Task: estimate the r²SCAN+rVV10 with HSE06 band edges result for proustite Ag3AsS3 (11-20) covered by hexagonal BN (0001).
Answer: Ev(BN) - Ev(Ag3AsS3) -1.61 eV and Ec(BN) - Ec(Ag3AsS3) 2.13 eV

Task: estimate the r2SCAN result for TiHf2N2 (C2/m).
Answer: volume 13.0 Å3/atom

Q: What does r²SCAN+rVV10 give for bcc Na (110)/monoclinic Nb2Se (001)?
A: The interfacial work of separation is 0.846 J/m^2, the shortest interatomic distance across the interface is 2.84 Å and the work function of Na minus that of Nb2Se is -0.720 eV.

Q: What does r²SCAN+rVV10 with HSE06 band edges give for P-4m2 CdZnTe2(100) [zincblende (110)] on P-4m2 InGaSb2(100) [zincblende (110)]?
A: The Ev(CdZnTe2) - Ev(InGaSb2) is -0.758 eV and the Ec(CdZnTe2) - Ec(InGaSb2) is 0.659 eV.

Q: What does r²SCAN+rVV10 give for orthorhombic MgB4 (001)/rhombohedral MoS2 (0001), fit 2?
A: The interfacial work of separation is 0.718 J/m^2, the shortest interatomic distance across the interface is 1.97 Å and the interface dipole barrier is -0.644 eV.

Q: What does r²SCAN+rVV10 give for 413 MAX phase AlTi4N3 (0001)/perovskite GdGaO3 (110) (remark: this method failed a lab check: work of separation)?
A: The interfacial work of separation is 3.50 J/m^2.

Q: What does r²SCAN+rVV10 give for Mn5Si3-type Y5Si3 (10-10)/fcc Cu (110), fit 2?
A: The interfacial work of separation is 3.06 J/m^2, the shortest interatomic distance across the interface is 2.55 Å and the work function of Y5Si3 minus that of Cu is -1.52 eV.

Task: estimate the HSE06 with spin–orbit coupling result for In0.5625Al0.1875Ga0.25As0.4375P0.5625/In0.625Ga0.375As0.125P0.875 on InP(001).
Answer: Ec(In0.625Ga0.375As0.125P0.875) - Ec(In0.5625Al0.1875Ga0.25As0.4375P0.5625) -0.0606 eV, Ev(In0.5625Al0.1875Ga0.25As0.4375P0.5625) - Ev(In0.625Ga0.375As0.125P0.875) 0.00321 eV, calculated energy gap of In0.5625Al0.1875Ga0.25As0.4375P0.5625 1.29 eV and calculated energy gap of In0.625Ga0.375As0.125P0.875 1.23 eV

Q: What does r2SCAN give for Nb3Te2 (I4/mmm)?
A: The bulk elastic modulus is 50 GPa.

Task: estimate the r²SCAN+rVV10 result for P63/mmc Nb2GaC(0001) on P42/mnm MgSb2O6(101) (remark: this method failed a lab check: work of separation).
Answer: interfacial work of separation 4.46 J/m^2

Task: estimate the r²SCAN+rVV10 with HSE06 band edges result for Cmcm NaAlF4(010) on F-43m AlP(100).
Answer: Ev(NaAlF4) - Ev(AlP) -6.46 eV and Ec(NaAlF4) - Ec(AlP) 0.570 eV

Task: estimate the r²SCAN+rVV10 result for tetragonal AgAlS2 (101)/tetragonal BaHfN2 (001).
Answer: interfacial work of separation 0.991 J/m^2, shortest interatomic distance across the interface 2.05 Å and interface dipole barrier 2.35 eV

Task: estimate the r²SCAN+rVV10 result for pyrochlore Ca2Nb2O7 (110)/pyrochlore Gd2Ti2O7 (110).
Answer: interfacial work of separation 2.87 J/m^2, shortest interatomic distance across the interface 1.93 Å and interface dipole barrier 0.400 eV

Q: What does r²SCAN+rVV10 with HSE06 band edges give for monoclinic BiVO4 (010) covered by tetragonal BaO2 (001)?
A: The Ev(BaO2) - Ev(BiVO4) is 1.80 eV and the Ec(BaO2) - Ec(BiVO4) is 2.52 eV.

Task: estimate the derived from HSE06 and from an estimate of the branch point (r²SCAN) result for Zn4BeS5 (I-4m2).
Answer: shifted charge neutrality level (CNL) relative to the CBM -1.895 eV

Task: estimate the r²SCAN+rVV10 result for fcc Pb (100)/tetragonal AgLaOS (001).
Answer: shortest interatomic distance across the interface 2.79 Å

Q: What does r²SCAN+rVV10 with HSE06 band edges give for P-4m2 InGaP2(100) [zincblende (110)] on I-42d CuGaS2(101)?
A: The Ev(InGaP2) - Ev(CuGaS2) is 0.278 eV and the Ec(InGaP2) - Ec(CuGaS2) is -0.126 eV.

Task: estimate the r²SCAN+rVV10 result for fcc Pt (100)/tetragonal YB4 (001).
Answer: interfacial work of separation 4.99 J/m^2, shortest interatomic distance across the interface 2.10 Å and work function of Pt minus that of YB4 2.54 eV

Task: estimate the r2SCAN result for NiMo2P (C2/m).
Answer: shear modulus of elasticity 100 GPa and tensile modulus 267 GPa

Q: What does HSE06 with spin–orbit coupling give for the In0.0625Ga0.9375As/Si0.03125Ge0.96875 heterojunction (substrate: GaAs(110)) (remark: this method failed a lab check: barrier for electrons)?
A: The Ec(Si0.03125Ge0.96875) - Ec(In0.0625Ga0.9375As) is 0.0423 eV.

Q: What does r²SCAN+rVV10 give for B2 HoRh (100)/cubic CaO (100)?
A: The shortest interatomic distance across the interface is 2.16 Å and the interface dipole barrier is 2.05 eV.

Q: What does r²SCAN+rVV10 with HSE06 band edges give for WSe2 monolayer/TiS2 (remark: this method failed a lab check: a barrier's change between two contacts, against spectra)?
A: The ΦBn is 1.87 eV and the ΦBp is -0.123 eV.

Task: estimate the r²SCAN+rVV10 result for trigonal Li2ZrF6 (10-10)/cubic RuSi (100).
Answer: interfacial work of separation 0.588 J/m^2, shortest interatomic distance across the interface 2.32 Å and interface dipole barrier -0.950 eV

Task: estimate the r²SCAN+rVV10 result for hexagonal Zr (0001)/orthorhombic AgCu2PS4 (010) (remark: this method failed a lab check: work of separation).
Answer: interfacial work of separation 3.11 J/m^2